Calculations on a neutral N vacancy (next to 1 Cr and 5 Nb) in RuCrNb₂N₂ [P4mm] (24-atom cell, from the pure elements) with PBEsol yield an energy of formation of 2.6 eV.
Calculations on Pt₃Co₄ [I4/mmm] with EAM (force field) yield a B0 of 208 GPa.
With r2SCAN+SOC, we obtain for In-site Cd in InCu₃BaS₄ [Ama2] (1 in 4) (remark: doubtful: it includes the strain energy of another functional's geometry) a substitution energy of 0.4 eV.
With r2SCAN, we obtain for a (001) slab of MoGe₂O₆ [C2/c] (5.3 Å film) an EA of 4.5 eV.
Calculations on Ta substituting for W (next to 4 Mo and 4 W) in NbW2Mo [F-43m] (1 in 16) with PBEsol yield a substitution energy of -0.2 eV.
Calculations on a (100) slab of Ti₆CN₂O₃ [C2/m] (12.8 Å film) with r2SCAN+D3(BJ)-ATM yield a vacuum work function of 2.2 eV.
With HSEsol+SOC, we obtain for the (100) surface of SiSn [Pmna] (4.2 Å film, hydrogen-capped) (remark: doubtful: this k-mesh is coarse for a metal) an E_vac − E_VBM of 5.3 eV.
Calculations on MoCu₂Se₄ [I4̄2m] with optPBE-vdW (remark: doubtful: it includes the strain energy of another functional's geometry) yield an E_form of -0.3 eV atom⁻¹.
With PBEsol, we obtain for the (11-20) surface of Nb2CuCS2 [P3m1] (8.3 Å film) a γ_surf of 1.6 J m-2.
With mBEEF, we obtain for a neutral Zn-on-Ag antisite (11-fold site) in ZnAg₅Mg [P4/mmm] (28-atom cell, from the pure elements) (remark: doubtful: it includes the strain energy of another functional's geometry) an energy of formation of 0.1 eV.
With HSE06, we obtain for B2 RuTi a near-Fermi-level density of states (DOS, window half-width ≈ 0.4 eV) of 0.161 states/eV per atom.
Calculations on FeCu2Al4 [I4/mmm] with r2SCAN+rVV10 (remark: doubtful: it includes the strain energy of another functional's geometry) yield an E_form of -0.2 eV atom⁻¹.